[AM05] ZrTi2N3 [P-3m1], O substituting for N (site 2 of 4), 1 in 24 (remark: doubtful: it includes the strain energy of another functional's geometry): substitution energy E_sub = -1.45 eV
[MACE-MPA-0 (machine-learned potential)] ZnO [F-43m], Pt substituting for Zn, 1 in 16: substitution energy E_sub = 4.81 eV
[PET-OMat-S (machine-learned potential)] monoclinic Ge₇S₂Te₅ [Cm, monoclinic], Se_Te (site 3 of 5), substituted fraction x = 1/15: substitution energy E_sub = -0.24 eV
[r2SCAN+SOC] La6Rh2CoPt [R3], Pd substituting for Rh (next to 1 Co and 6 La), 1 in 8: substitution energy E_sub = 0.16 eV
[r²SCAN] In4GaAlAs6 [C222], Pb substituting for In (site 1 of 2), 1 in 8 (remark: doubtful): substitution energy E_sub = 1.38 eV
[GGA-PBEsol] rhombohedral CdZn₆S₇ [R3m, rhombohedral], P_S (site 4 of 7), substituted fraction x = 1/21: substitution energy E_sub = 2.42 eV
[HSE] stannite-type Cu₂ZnGeS₄, Pb_Zn, substituted fraction x = 1/4 (remark: doubtful: it includes the strain energy of another functional's geometry): substitution energy E_sub = 2.08 eV
[HSE] cubic Cu₂O [Pn3̄m, cubic], Rh_Cu, substituted fraction x = 1/16: substitution energy E_sub = 1.13 eV